* CrN₄Si₂(112̄0) surface (space group R3m): r2SCAN surface formation energy 3.0 J/m²
* K2HfO3 (space group Pnma): HSE06 calculated minimum direct band gap 5.20 eV
* Al₃N₈W₄(101̄3) surface (space group P6₃/mmc): r2SCAN surface formation energy 2.1 J/m²
* MgNiO₆Y₂ (space group P2₁/c): HSE06 calculated bandgap 3.0 eV
* MnNi₃O₄ (space group Pm3̄m): r2SCAN+U shear modulus 94 GPa, E 243 GPa
* B₅CMn₆ (space group Amm2): r2SCAN volume 8 Å³/atom
* O₉Ta₂Zn₄ (space group P3̄c1): r2SCAN ε_∞ (r2SCAN) 4.48
* Ba₄Bi₂Te(1 0 0) surface (space group I4̄2d): r2SCAN+rVV10 (remark: may be polar) surface formation energy 0.7 J/m²
* FGeLiO₂ (space group Pbca): r2SCAN+rVV10 calculated bandgap 4.3 eV
* Ba2HfS4 (space group I4/mmm): r2SCAN+rVV10 ΔE_f -2.3 eV per atom
* Cr2TiO8 (space group C2/m): r2SCAN+rVV10 volume 13 Å³/atom
* Mn2In2Ti4N5 (space group P-3m1): r2SCAN maximum local moment m_max 3.43 Bohr magnetons, μ_0M_s 0.00 T, magnitude of the spin polarization at the Fermi level 0.00 %, ferromagnetic stabilization energy relative to the lowest competing magnetic order -94 meV per magnetic atom